Calculated properties

monoclinic Cd6S2Se3Te (space group Cm)
functional: LDA
Debye temperature from elastic wave velocities: 189.4 K

trigonal Li2Ta2SeTe3 (space group P3m1)
functional: PBEsol
hole eff. mass (directional harmonic avg.): 0.818 m₀
G_VRH: 39.89 GPa
Hill-averaged Young's modulus: 98.06 GPa
elastic constant C11: 131.3 GPa
elastic constant C12: 30.05 GPa